- AlBAs2 (Cm): PET-OMAD-S (machine-learned potential) atomic volume 17.9 Å³ per atom
- Sc4IrPtGa2 (#166), under biaxial strain of +0.8% in the (0001) plane: PBEsol atomic volume 17.6 Å³ per atom
- NaLiB2O4 (#82), pressure: 1.5 GPa: HSE06@PBE theoretical Eg 8.65 eV
- PbMg2I6 (#160), uniaxially strained by -2.4% along [0001]: PBE+D3(BJ) atomic volume 35.4 Å³ per atom
- GaAl2B3N6 (#187): r²SCAN+D3(BJ) theoretical smallest direct gap 2.049 eV
- HfTi2W3N6 (#156): RPBE average DOS within approximately ±0.4 eV of the Fermi level 0.394 states/eV per atom
- Al2AsSb (#160), +4.5% shear deformation between [1-100] and [0001]: LDA (remark: without LO-TO splitting) maximum zone-center phonon frequency (no LO-TO splitting) 360 cm⁻¹
- ZrSnCl8 (P2): LDA theoretical smallest direct gap 2.233 eV
- Mg3SnO4 (Cmmm), on the lattice of Mg3ZnO4: HSE06@PBE theoretical smallest direct gap 1.503 eV
- ScInGa2O6 (#146), [1-100] axis strained by -3.6%, remaining dimensions unchanged: PBEsol electron effective mass m* 0.31 m0
- HfZrTiSiO8 (#3): r2SCAN distance from oxygen to the closest atom in its first coordination shell 1.794 Å, maximum distance from O to its first-shell neighbors 2.362 Å
- LiFeSnO4 (#119): PBE formation energy from the elements -1.56 eV/atom